WZrS3Se (P3m1) was studied in GFN1-xTB (tight binding) (remark: doubtful: it relaxed to a cell whose proportions differ from the given one's by over 8%), where its lowest zone-center optical phonon frequency (negative if imaginary) equals 14.42 cm⁻¹. Within SevenNet-l3i5 (machine-learned potential), the ruthenium niobium oxide RuNbO4 (I-4m2) is found to have a lowest zone-center optical phonon frequency (negative if imaginary) of -60.67 cm⁻¹. Within Stillinger-Weber (force field), ordered CdTe0.75Se0.25 (P-43m) is found to have a lowest zone-center optical phonon frequency (negative if imaginary) of 76.59 cm⁻¹. PtPdGeSi (Pmn2_1) was studied in MACE-MPA-0 (machine-learned potential), where its lowest zone-center optical phonon frequency (negative if imaginary) equals 52.86 cm⁻¹. PtIn2 (Fm-3m) (on the lattice of PtSn2) was studied in DFT (PBE), where its lowest zone-center optical phonon frequency (negative if imaginary) equals 115.2 cm⁻¹. Within DFT (PBEsol), nickeline (NiAs) (P6_3/mmc) (at 2.5 GPa) is found to have a lowest zone-center optical phonon frequency (negative if imaginary) of 133.9 cm⁻¹. Within MACE-MPA-0 (machine-learned potential), the cesium silver aluminum fluoride Cs2AgAlF6 (Fm-3m) is found to have a lowest zone-center optical phonon frequency (negative if imaginary) of 59.68 cm⁻¹. Within PET-OMAD-S (machine-learned potential), ZnTiIr2 (Fm-3m) (-1.6% biaxial strain in the (111) plane) is found to have a lowest zone-center optical phonon frequency (negative if imaginary) of 167.2 cm⁻¹.